Calculated properties

At the transition-state theory on HSE06-D3(BJ)//r²SCAN+rVV10 with a ωB97M-V cluster correction level, the reaction O-H* + SiF4 → O-SiF3* + HF (first ligand exchange) on α-cristobalite SiO2(101) with a single-silanol surface concentration of 4.9 × 10¹⁴ cm⁻² (1.63 nm² cell) (remark: r2SCAN+rVV10 missed its lab check on barriers) shows a base-10 log of the elementary-step rate constant, in s⁻¹, from the adsorbed initial state at 300 °C of 3.8 and a base-10 log of the elementary-step rate constant, in s⁻¹, from the adsorbed initial state at 400 °C of 4.8.
At the transition-state theory on r²SCAN+rVV10 level, the reaction GeH3CH3(g) → GeH2CH3* + H* (dissociative adsorption) at neighbouring atoms of two dimers in one row (bare Si and bare Si) on clean silicon (001) surface with a 2×1 reconstruction (2.36 nm² cell) (remark: this method missed its lab check on barriers) shows a log10[k(400 °C)/s⁻¹], starting from the adsorbed state of 9.5 and a log10[k(600 °C)/s⁻¹], starting from the adsorbed state of 10.1.